Simulation summary

[r2SCAN] (001)-oriented intermetallic Y5ScMg4 surface (P4/mmm), top layer Y, then Sc: work function = 2.75 eV
[r2SCAN] manganese gold nitride (Mn3AuN) (Pm-3m), (100) facet, top layer MnAu, then Mn2N: work function = 4.19 eV
[r2SCAN] (10-11)-oriented intermetallic SrLaPd4In2 surface (P-6m2), top layer In, then Pd: work function = 3.70 eV
[r2SCAN] (100)-oriented intermetallic CaNiGa4 surface (Cmcm), top layer CaNiGa4, then CaNiGa4: work function = 4.01 eV
[r2SCAN] (010)-oriented intermetallic Co5Ga surface (C2/m), top layer 2 Co, then 2 Co: work function = 4.54 eV
[r2SCAN] LaPtGa2Al (Imm2), (011) surface, ending in half a plane of La over Ga: work function = 2.84 eV
[r2SCAN] TaW (C2/m), (310) surface, ending in TaW over TaW: work function = 4.81 eV
[r2SCAN] (0001)-oriented intermetallic K2Hg7 surface (P-3m1), top layer half a plane of Hg, then K: work function = 2.88 eV